DFT results

r²SCAN predicts that cubic TiZrBa2O6 (Fm-3m, no. 225) has a magnetic moment of 0.00 μB/atom.

PBE gives B2 PdZr (Pm-3m, no. 221) a magnetic moment of 0.00 μB/atom.